Simulation summary

TASK predicts that Pb3TiO6 (Cmc2_1, No. 36) has a computed excess of the least direct gap over the band gap in TASK of 0.16 eV.
TASK predicts that rhombohedral aluminum fluoride has a computed excess of the least direct gap over the band gap in TASK of 0.00 eV.
TASK predicts that rhombohedral lanthanum aluminate has a computed excess of the least direct gap over the band gap in TASK of 0.05 eV.
TASK gives SnSiF6 (C2/c, No. 15) a computed excess of the least direct gap over the band gap in TASK of 0.00 eV.
TASK predicts that ScHfVSiO8 (I-4m2, No. 119) has a computed excess of the least direct gap over the band gap in TASK of 0.00 eV.
TASK gives magnesium aluminate (P4_122, No. 91) a computed excess of the least direct gap over the band gap in TASK of 0.00 eV.
TASK predicts that NdB3C3 (Pm-3n, No. 223) (remark: 4f levels left out) has a computed excess of the least direct gap over the band gap in TASK of 1.28 eV.
TASK gives double perovskite strontium aluminum tantalate a computed excess of the least direct gap over the band gap in TASK of 0.00 eV.
TASK gives LiBaMgGaSiN4 (I-4, No. 82) a computed excess of the least direct gap over the band gap in TASK of 0.16 eV.
TASK gives AgScHfO4 (Pmc2_1, No. 26) a computed excess of the least direct gap over the band gap in TASK of 0.05 eV.
TASK predicts that LaY3Hf2Ta2N10 (Pm, No. 6) has a computed excess of the least direct gap over the band gap in TASK of 0.22 eV.
TASK predicts that LuHfTaN4 (P2_1/c, No. 14) has a computed excess of the least direct gap over the band gap in TASK of 0.34 eV.
TASK gives Lu2MgPtO6 (P21/c) a computed excess of the least direct gap over the band gap in TASK of 0.01 eV.
TASK gives InGa4N5 (I-4, No. 82) a computed excess of the least direct gap over the band gap in TASK of 0.00 eV.
TASK gives Li3Ti3V5Co8Si8 (Pmm2) a computed excess of the least direct gap over the band gap in TASK of 0.27 eV.
TASK gives KBaScMoO6 (P63mc) a computed excess of the least direct gap over the band gap in TASK of 0.00 eV.